Computed values

When molybdenum trioxide (MoO₃) (#161) is calculated with r²SCAN, the strongest IR peak position is 690 cm^-1, the intensity of the strongest IR band is 4656 km/mol, the infrared intensity sum is 7472 km/mol and the maximum polar-mode LO frequency ωLO is 966 cm^-1.
We ran r2SCAN and HSE06 on Gd₃MnAlS₇ (#173) and found that its strongest IR peak position is 176 cm^-1, its intensity of the strongest IR band is 868 km/mol, its infrared intensity sum is 6007 km/mol and its maximum polar-mode LO frequency ωLO is 496 cm^-1.
We ran r²SCAN on monoclinic hafnium oxide (#14) and found that its strongest IR peak position is 312 cm^-1, its intensity of the strongest IR band is 706 km/mol, its infrared intensity sum is 3111 km/mol and its maximum polar-mode LO frequency ωLO is 804 cm^-1.
We ran r2SCAN+rVV10 and r2SCAN on BaCu₂Te₂ (#62) and found that its strongest IR peak position is 133 cm^-1, its intensity of the strongest IR band is 90.2 km/mol, its infrared intensity sum is 520 km/mol and its maximum polar-mode LO frequency ωLO is 173 cm^-1.
We ran r2SCAN and HSE06 on gadolinium pyrosilicate (Gd₂Si₂O₇) (#2) and found that its strongest IR peak position is 840 cm^-1, its intensity of the strongest IR band is 652 km/mol, its infrared intensity sum is 8836 km/mol and its maximum polar-mode LO frequency ωLO is 1080 cm^-1.
We ran r2SCAN+rVV10 and r2SCAN on Zn₄(P₂S₆)₃ (#12) and found that its strongest IR peak position is 599 cm^-1, its intensity of the strongest IR band is 2434 km/mol, its infrared intensity sum is 8220 km/mol and its maximum polar-mode LO frequency ωLO is 640 cm^-1.
When sodium yttrium oxide (NaYO₂) (#15) is calculated with r²SCAN, the strongest IR peak position is 291 cm^-1, the intensity of the strongest IR band is 696 km/mol, the infrared intensity sum is 2675 km/mol and the maximum polar-mode LO frequency ωLO is 601 cm^-1.
We ran r2SCAN+rVV10 and r2SCAN on YGaS3 (Ama2) and found that its strongest IR peak position is 236 cm^-1, its intensity of the strongest IR band is 402 km/mol, its infrared intensity sum is 2040 km/mol and its maximum polar-mode LO frequency ωLO is 428 cm^-1.
When La₅Gd₃O₁₂ (#1) is calculated with r2SCAN and HSE06, the strongest IR peak position is 230 cm^-1, the intensity of the strongest IR band is 2370 km/mol, the infrared intensity sum is 17720 km/mol and the maximum polar-mode LO frequency ωLO is 571 cm^-1.
When CaBiVO₅ (#61) is calculated with r²SCAN, the strongest IR peak position is 708 cm^-1, the intensity of the strongest IR band is 951 km/mol, the infrared intensity sum is 7509 km/mol and the maximum polar-mode LO frequency ωLO is 949 cm^-1.
We ran r2SCAN+U and HSE06 on terbium manganite (TbMnO₃) (#62) and found that its strongest IR peak position is 372 cm^-1, its intensity of the strongest IR band is 690 km/mol, its infrared intensity sum is 4168 km/mol and its maximum polar-mode LO frequency ωLO is 703 cm^-1.
We ran r²SCAN on pyrochlore terbium stannate and found that its strongest IR peak position is 349 cm^-1, its intensity of the strongest IR band is 4302 km/mol, its infrared intensity sum is 8321 km/mol and its maximum polar-mode LO frequency ωLO is 695 cm^-1.
When KCdAs (P4/nmm) is calculated with r2SCAN+rVV10 and r2SCAN, the strongest IR peak position is 131 cm^-1, the intensity of the strongest IR band is 421 km/mol, the infrared intensity sum is 561 km/mol and the maximum polar-mode LO frequency ωLO is 190 cm^-1.
We ran r2SCAN+rVV10 and r2SCAN on defect chalcopyrite zinc gallium telluride (#82) and found that its strongest IR peak position is 197 cm^-1, its intensity of the strongest IR band is 275 km/mol, its infrared intensity sum is 1058 km/mol and its maximum polar-mode LO frequency ωLO is 226 cm^-1.
We ran r²SCAN on CrVO4-type InPO4 (Cmcm) and found that its strongest IR peak position is 914 cm^-1, its intensity of the strongest IR band is 1271 km/mol, its infrared intensity sum is 4413 km/mol and its maximum polar-mode LO frequency ωLO is 1202 cm^-1.
We ran r2SCAN+rVV10 and r2SCAN on SnGe₂F₈ (#12) and found that its strongest IR peak position is 501 cm^-1, its intensity of the strongest IR band is 686 km/mol, its infrared intensity sum is 3663 km/mol and its maximum polar-mode LO frequency ωLO is 622 cm^-1.
When Sm₃FeAlS₇ (#173) is calculated with r2SCAN and PBEsol+U, the strongest IR peak position is 198 cm^-1, the intensity of the strongest IR band is 1270 km/mol, the infrared intensity sum is 5885 km/mol and the maximum polar-mode LO frequency ωLO is 493 cm^-1.
When CuIn₅Te₈ (#111) is calculated with r2SCAN+rVV10 and r2SCAN, the strongest IR peak position is 171 cm^-1, the intensity of the strongest IR band is 593 km/mol, the infrared intensity sum is 1795 km/mol and the maximum polar-mode LO frequency ωLO is 191 cm^-1.
When K2SrTa2O7 (I4/mmm) is calculated with r²SCAN, the strongest IR peak position is 148 cm^-1, the intensity of the strongest IR band is 6029 km/mol, the infrared intensity sum is 14382 km/mol and the maximum polar-mode LO frequency ωLO is 821 cm^-1.
When CaTi3O7 (Pnma) is calculated with r²SCAN, the strongest IR peak position is 514 cm^-1, the intensity of the strongest IR band is 1622 km/mol, the infrared intensity sum is 9963 km/mol and the maximum polar-mode LO frequency ωLO is 1041 cm^-1.
When GeAsS (#52) is calculated with r2SCAN+rVV10 and r2SCAN, the strongest IR peak position is 346 cm^-1, the intensity of the strongest IR band is 101 km/mol, the infrared intensity sum is 527 km/mol and the maximum polar-mode LO frequency ωLO is 415 cm^-1.
When ZnMnCr4Se8 (F-43m) is calculated with r2SCAN and HSE06, the strongest IR peak position is 263 cm^-1, the intensity of the strongest IR band is 1736 km/mol, the infrared intensity sum is 2192 km/mol and the maximum polar-mode LO frequency ωLO is 292 cm^-1.
When manganese(II) bromide (MnBr₂) (#166) is calculated with r2SCAN+U+rVV10 and HSE06, the strongest IR peak position is 143 cm^-1, the intensity of the strongest IR band is 322 km/mol, the infrared intensity sum is 376 km/mol and the maximum polar-mode LO frequency ωLO is 238 cm^-1.
When Ba₂LaWO₆ (#12) is calculated with r2SCAN+U and HSE06, the strongest IR peak position is 514 cm^-1, the intensity of the strongest IR band is 2067 km/mol, the infrared intensity sum is 11855 km/mol and the maximum polar-mode LO frequency ωLO is 709 cm^-1.
When chalcopyrite zinc tin phosphide is calculated with r²SCAN, the strongest IR peak position is 310 cm^-1, the intensity of the strongest IR band is 418 km/mol, the infrared intensity sum is 1179 km/mol and the maximum polar-mode LO frequency ωLO is 360 cm^-1.
When CrF3 (P4/mbm) is calculated with r2SCAN+U and HSE06, the strongest IR peak position is 541 cm^-1, the intensity of the strongest IR band is 1080 km/mol, the infrared intensity sum is 1909 km/mol and the maximum polar-mode LO frequency ωLO is 748 cm^-1.
When AgInAl4Te8 (C2) is calculated with r2SCAN+rVV10 and r2SCAN, the strongest IR peak position is 252 cm^-1, the intensity of the strongest IR band is 759 km/mol, the infrared intensity sum is 3431 km/mol and the maximum polar-mode LO frequency ωLO is 354 cm^-1.
When TiMnRhSi (#216) is calculated with r²SCAN, the strongest IR peak position is 272 cm^-1, the intensity of the strongest IR band is 3089 km/mol, the infrared intensity sum is 6237 km/mol and the maximum polar-mode LO frequency ωLO is 399 cm^-1.
We ran r²SCAN on molybdenum dinitride (MoN₂) (#194) and found that its strongest IR peak position is 772 cm^-1, its intensity of the strongest IR band is 18.2 km/mol, its infrared intensity sum is 32.1 km/mol and its maximum polar-mode LO frequency ωLO is 774 cm^-1.
When Ca₂CuFeO₃Se (#129) is calculated with r2SCAN and PBEsol+U, the strongest IR peak position is 298 cm^-1, the intensity of the strongest IR band is 1697 km/mol, the infrared intensity sum is 6352 km/mol and the maximum polar-mode LO frequency ωLO is 736 cm^-1.
We ran r2SCAN+rVV10 and r2SCAN on KAs₄O₆I (#191) and found that its strongest IR peak position is 560 cm^-1, its intensity of the strongest IR band is 6337 km/mol, its infrared intensity sum is 8500 km/mol and its maximum polar-mode LO frequency ωLO is 699 cm^-1.
We ran r2SCAN+rVV10 and r2SCAN on spinel Y₂CdSe₄ and found that its strongest IR peak position is 160 cm^-1, its intensity of the strongest IR band is 1557 km/mol, its infrared intensity sum is 2043 km/mol and its maximum polar-mode LO frequency ωLO is 246 cm^-1.